baddeleyite-type hafnia, S on the O site paired with Al on the Hf site (SO–AlHf), charge +3, on the O site with 3 Hf at 2.04 to 2.14 Å, atom: S with 2 O at 1.57 to 1.61 Å, 1 Al at 2.30 Å and 2 Hf at 2.68 to 3.32 Å, part of the defect by PBEsol ΔSCF on r2SCAN geometries (remark: such values missed their lab check, which had only other elements) -> S 2p XPS chemical shift vs. S on the O site (q = 0) 5.63 eV
H₂* → 2 H* on Cl-precovered Ir(111) (7.8 Cl/nm²), supercell area of 1.03 nm² by optB88-vdW//rev-vdW-DF2 (remark: not checked against measurements; the search may have missed a lower arrangement of the layer) -> reaction energy for separately adsorbed reactants and products -0.17 eV
alpha-quartz SiO₂(101̄0) carrying 7.6 vicinal silanols per square nanometre, band of the O-H stretch of weakly hydrogen-bonded OH bonded to Si (3 modes per cell) at the reacting site before the step O-H* + HfCl4 → O-HfCl3* + HCl, 1.3 nm² surface cell by r2SCAN+rVV10 (remark: such values missed their lab check in r2SCAN+rVV10) -> intensity-weighted average harmonic wavenumber 3633 cm-1, harmonic frequency of the deuterated isotopologue (D replacing H) 2648 cm-1
monoclinic zirconium dioxide, Si on the Zr site paired with Ga on the Zr site (SiZr–GaZr), charge 0, spin 1/2, about C1 symmetry, nucleus: O with 1 O at 2.13 Å and 3 Zr at 2.16 to 2.22 Å, with the most spin by hybrid DFT (HSE06) (remark: a lower, rearranged state exists) -> PAW-sphere p spin population of the atom 0.488 electrons
Cu₂Al₃ [P3̄m1, trigonal], free-standing 1.14 nm thick (10-10) film, 10 atomic planes, both outermost planes Al, [12̄10] transport at 300 K by RPBE on rescaled r2SCAN geometries (remark: not checked against measurements) -> ballistic-limit G/W (chemical potential shift Δμ = -0.2 eV) 10.1 G₀/nm, ballistic-limit G/W (chemical potential shift Δμ = -0.1 eV) 9.79 G₀/nm, ballistic-limit G/W (chemical potential shift Δμ = +0.1 eV) 9.20 G₀/nm, ballistic-limit G/W (chemical potential shift Δμ = +0.2 eV) 10.4 G₀/nm
p(2×2) asymmetric-dimer reconstruction of clean Ge(100), Cl atom (bonded to Si; Cl-Si 2.23 Å) of intact adsorbed Si2Cl6, θ = 0.78 nm⁻² by r2SCAN ΔSCF on r2SCAN+rVV10 geometries (remark: not checked against measurements; at best metastable, as a reacted form is lower) -> Cl 2p3/2 XPS chemical shift referenced to the Cl atom bonded to Si in the free Si₂Cl₆ molecule -3.58 eV, initial-state component of the Cl 2p3/2 binding energy shift with respect to Cl bound to Si in gaseous Si₂Cl₆ -1.44 eV, final-state contribution to the Cl 2p3/2 core-level shift relative to Cl bonded to Si in gas-phase Si₂Cl₆ -2.14 eV
hydroxylated (0001) surface of α-Al₂O₃ at a bridging OH coverage of 15.3 nm⁻², band of the symmetric Si-C stretch of CH3 bonded to Si (one mode per cell) at the reacting site before the step O-SiMe3* + TiCl4 → O-TiCl3* + SiMe3Cl (earlier: SiMe3(NMe2) binds at O-H and loses NMe2 as HNMe2), 1.4 nm² surface cell by rev-vdW-DF2 -> average length of the bonds undergoing the stretching vibration 1.894 angstrom
gaseous InH3(PH3), name: trihydrido(phosphine)indium by binary-encounter-Bethe (BEB) theory on Hartree-Fock orbitals with an ωB97M-V threshold (remark: this method missed its lab check) -> peak total electron-impact ionisation cross-section 10.2 Å²
CH₃O overlayer on Al-terminated D023-ZrAl₃(110), supercell area of 1.47 nm² by RPBE//rev-vdW-DF2 (remark: not checked against measurements; the surface itself rearranges; may be far too high, as forms that rebuild the surface were set aside) -> adlayer energy of formation normalized per adsorbate, 11.6 adsorbates per nm², reference gases CH₄, H₂O and H₂ 0.87 eV, adlayer energy of formation normalized per adsorbate, 12.9 adsorbates per nm², reference gases CH₄, H₂O and H₂ 1.10 eV
4H-silicon carbide [P6₃mc, hexagonal], P on the Si site paired with Be on the Si site (PSi–BeSi), 4H, q = 0, C1 defect symmetry by HSE06 at r2SCAN's lattice -> average distance between the defect P atom and 4 neighboring C atoms 1.817 angstrom, average distance between the defect Be atom and 3 neighboring C atoms 1.832 angstrom
In-Ga-Zn oxide (amorphous, 4:1:1 metal atomic ratio), O atom (bonded to 2 In and 2 Ga; 3.54 Å from the defect) at an O vacancy holding one H (charge -1; as H on metal; the missing O was bonded to 4 In; nearest metals In at 1.8 Å, In at 2.1 Å, In at 2.5 Å, In at 2.5 Å and Ga at 3.4 Å) by DFT (r2SCAN) (remark: such values missed their lab check; a learned potential made the glass; it may ionize in a larger cell; metals trap two of the electrons, and in HSE06 such forms are almost never as stable as charge +1) -> ¹⁷O quadrupolar coupling constant C_Q 4.67 MHz, quadrupolar asymmetry parameter ηQ 0.37
In-Ga-Zn oxide (amorphous, 2:3:1 metal atomic ratio), O atom (bonded to 1 In and 2 Ga at 1.83 to 2.13 Å) (the higher in coupling of 2 such), quenched sample no. 7, free of defects by LAK on r2SCAN geometries (remark: such values missed their lab check; a learned potential made the glass) -> ¹⁷O quadrupolar coupling constant C_Q 5.12 MHz
wurtzite AlN [P63mc], Si on Al's site next to a vacancy of Al, charge 0, spin 1, about C1 symmetry, nucleus: N with 3 Al at 1.87 to 1.89 Å, with the most spin by PBEsol on HSE06 geometries -> ¹⁴N isotropic hyperfine coupling constant 10.2 MHz, ¹⁴N anisotropic hyperfine constant b (A∥ = a + 2b) 14.8 MHz, ¹⁴N nuclear quadrupole coupling constant 4.26 MHz, Voronoi spin population of the atom 0.664 electrons
zinc-blende gallium(III) phosphide, Al interstitial (Alᵢ), defect charge of +1 by DFT (PBEsol) -> on-site IFC of Al (softest axis) 7.7 eV/Å², Al self-force constant in the principal direction of intermediate stiffness 7.7 eV/Å², maximum principal value of the onsite force-constant tensor Φii of the aluminum atom 14.3 eV/Å²
Ru(acac)3* ⟶ Ru(acac)2* + acac* over Ru(101̄5) at a precoverage of 4.1 CH₃ nm⁻², 1.69 nm² cell, acac: acetylacetonate by rev-vdW-DF2 -> length of the breaking Ru-O bond in the transition state 2.79 angstrom, magnitude of the imaginary vibrational wavenumber at the saddle point, slab kept rigid 97 cm-1, net Bader charge of the adsorbate at the transition state -1.67 e, zero-point energy correction to the forward activation energy -0.06 eV
a-In-Ga-O (cation ratio In:Ga = 3:1), In atom (bonded to 5 O at 2.01 to 2.34 Å), quenched sample no. 5, free of defects by r2SCAN with semicore states (remark: such values missed their lab check, which had only other elements; a learned potential made the glass) -> ¹¹⁵In NMR quadrupolar coupling parameter C_Q -368 MHz
fluorinated β-Ga2O3(010), with 11.6 F per nm², ligand transfer F* + SiH2Cl2 → Cl* + SiH2FCl, which hands Cl to a top Ga atom (originally bonded to 3 F and 2 O), 1.37 nm² cell by r2SCAN+rVV10 (remark: the ligand ends on another atom; the surface is metastable, as it has a lower form) -> zero-point contribution to the reaction energy with reactants and products both at infinite separation 0.01 eV
a C vacancy near the interface of nitrided SiO2 on the polar faces of 4H-SiC, 3.8 Å into the 4H-SiC from interface 1, the Si face, (0001), of 4H-SiC against nitrided SiO2, at a site bonded to 4 Si by DFT (r2SCAN) (remark: one site in one model; shallow levels aren't counted) -> equilibrium defect charge at EF − EV = 0, referenced to the 4H-SiC valence band 2 e, most stable charge state when EF lies at the CBM of 4H-SiC -2 e
gaseous CrO2Br2, name: dibromodioxochromium by G0W0@ωB97X-D3(BJ)//ωB97X-D3(BJ) (remark: not checked against measurements) -> electron binding energy of occupied level 7, numbered downward from the highest with degenerate levels taken together 13.4 eV, electron binding energy of occupied level 8, numbered downward from the highest with degenerate levels taken together 14.4 eV, electron binding energy of occupied level 9, numbered downward from the highest with degenerate levels taken together 15.0 eV, electron binding energy of occupied level 10, numbered downward from the highest with degenerate levels taken together 15.6 eV, electron binding energy of occupied level 11, numbered downward from the highest with degenerate levels taken together 15.8 eV, electron binding energy of occupied level 12, numbered downward from the highest with degenerate levels taken together 24.7 eV
hexagonal wurtzite Al₀.₆₇Sc₀.₃₃N(0001) slab between the Ti-terminated (111) surfaces of two TiN electrodes shorted together, 8 cation planes thick, ordered alloy with zigzag chains of the rarer cation, rock-salt TiN strained to fit the film, abrupt single-domain model, with Mo in place of the metal of the electrode's first plane at its top interface by TASK on r2SCAN+rVV10 geometries (remark: not checked against measurements; the electrode is strained by up to 5.6%; an electrode reconstructed) -> difference in average electron barrier height of the two interfaces (polarization up minus down) -0.13 eV
gaseous AlH3(PH3), name: trihydrido(phosphine)aluminium by binary-encounter-Bethe (BEB) theory on G0W0 levels//ωB97X-D3(BJ) (remark: this method missed its lab check) -> peak total electron-impact ionisation cross-section 9.71 Å²
amorphous In-Zn oxide (In:Zn = 1:2), O atom (bonded to 2 In and 2 Zn; 3.40 Å from the defect) at interstitial H (charge -1; as a hydroxyl; nearest metals In at 2.4 Å, Zn at 2.5 Å, Zn at 2.5 Å, In at 2.6 Å and Zn at 3.4 Å) by DFT (r2SCAN) (remark: not checked against measurements; a learned potential made the glass; it may ionize in a larger cell; metals trap two of the electrons, and in HSE06 such forms are almost never as stable as charge +1; without the cell's charged background, about 0.2 eV higher per unit of positive charge; with the core hole its sign may differ) -> ΔEB(O 1s, initial state) with respect to the pristine-film O average 0.04 eV, initial-state O 1s core-level binding energy shift relative to the same atom in the defect-free structure 0.00 eV
a-Ga-Zn-O (cation ratio Ga:Zn = 1:2), Zn atom (neighbours O at 1.93, 2.06, 2.09 and 2.14 Å; nearest metal Zn at 2.76 Å; 2.09 Å from the defect) at an O vacancy holding one H (charge 0; as H on metal; the missing O was bonded to 2 Ga and 1 Zn; nearest metals Ga at 1.7 Å, Ga at 2.0 Å, Zn at 2.1 Å, Zn at 2.5 Å and Zn at 3.4 Å) by HSE06 on r2SCAN geometries (remark: a learned potential made the glass; this form is never the stable one in HSE06) -> s-projected atomic spin population (PAW sphere) 0.025 electrons, atomic p spin population (PAW sphere) 0.033 electrons, d contribution to the atomic spin moment inside the PAW sphere 0.015 electrons
an extra In atom in amorphous Ti42Si8N50, relaxed from the largest voids, mean over sites by RPBE on r2SCAN geometries (remark: not checked against measurements; a learned potential made the glass) -> insertion energy relative to bulk In 1.41 eV
an O vacancy near the interface of Al2O3 on As-terminated GaAs(001), 2.2 Å into the amorphous Al2O3 from interface 1, the upper As-terminated (001) face of GaAs against Al2O3, at a site bonded to 4 Al, Fermi level at the VBM of GaAs, against O2 molecules by hybrid DFT (HSE06) (remark: one site in one model; includes a wider rearrangement of the stack; not converged with the cell's size; not checked against measurements) -> formation energy (q = 0) 6.01 eV
bare GaP(110) surface, reaction Bi (adatom) + P (top layer) → Bi (top layer) + P (adatom) (incorporation of an adatom), 1.25 nm² supercell by RPBE//r2SCAN+rVV10 (remark: not checked against measurements) -> E_inc (negative = favorable) 0.79 eV
ordinary As-As bond with an additional sulfur atom close to the interface between an Al₂O₃ overlayer and As-terminated In₀.₅Ga₀.₅As(001), 1.2 Å inside the In₀.₅Ga₀.₅As from interface 1, where its top As-terminated (001) surface meets Al₂O₃ by hybrid DFT (HSE06) (remark: one site in one model) -> total spin magnetic moment (q = -1) 1 Bohr magnetons, S–As bond length, the shortest bond of the S atom, in charge state -1 2.273 angstrom, net atomic charge on the S atom from IAO population analysis, charge state -1 -0.34 e, maximum on-site spin moment from Hirshfeld partitioning, on As, charge state -1 0.30 Bohr magnetons
OH-terminated Si(111) (one OH per top Si) with 0.9 OH per nm² replaced by Cl, 1.15 nm² supercell by r2SCAN+rVV10 (remark: this method missed its lab check on level shifts) -> modification-induced vacuum level shift, measured against the potential deep inside the slab 0.24 eV
hexagonal gallium(III) nitride, B on the Ga site paired with As on the N site (BGa–AsN), +1 charge state, S = 1/2, symmetry close to Cs by hybrid DFT (HSE06) -> spin population summed over all As atoms 0.38 electrons, spin population summed over all B atoms 0.07 electrons, spin population summed over all Ga atoms 0.07 electrons, spin population summed over all N atoms 0.48 electrons
amorphous InGaZnO₄ with a surface OH concentration of 6.9 per nm², reaction O-H* + O-GaEt2* → (O)2GaEt* + C2H6 (later ligand exchange; following O-H* + GaEt3 → O-GaEt2* + C2H6; the grafted Ga is bonded to two O of the surface), 1.16 nm² supercell by transition-state theory on rev-vdW-DF2//r2SCAN+rVV10 (remark: r2SCAN+rVV10 missed its lab check on barriers; a higher saddle may lie on the way; a lower path may exist; one patch of a glass that a learned potential made) -> lg(k/s⁻¹) at 100 °C -8.1, lg(k/s⁻¹) at 200 °C -3.9, lg(k/s⁻¹) at 300 °C -1.1, lg(k/s⁻¹) at 400 °C 0.8
clean Si0.25Ge0.75(001)-2×1, band of the rock of CH3 bonded to Si (mixed with the wag of SiH2 bonded to C and Si; 2 modes per cell) at the reacting site after the step SiH3CH3(g) → SiH2CH3* + H* (at the two atoms of one dimer (bare Si and bare Si)), 2.5 nm² cell by DFT (PBEsol) (remark: not checked against measurements; the product may have lower forms) -> out-of-plane IR intensity per cell 97 km/mol
Mo(C₆H₆)₂* on the Si-terminated hexagonal MoSi₂(101̄1) surface by detailed balance with unit sticking on r2SCAN+rVV10//rev-vdW-DF2 (remark: the same calculation in rev-vdW-DF2 missed its lab check on binding energies) -> log₁₀ of the desorption rate coefficient in s⁻¹ at 200 °C 2.8